| Compound | System | Method | Remark | Mo 3d BE shift referenced to the molybdenum-on-indium defect with charge +3 [eV] |
|---|---|---|---|---|
| cubic In2O3 | N–Mo complex (N_O–Mo_In), charge +2, on the In site with 6 O at 2.13 to 2.23 Å, atom: Mo with 1 N at 1.75 Å and 5 O at 1.90 to 2.35 Å, part of the defect | PBEsol ΔSCF on r2SCAN geometries | such values missed their lab check, which had only other elements; less sure, as charge may have moved towards the hole | -1.12 |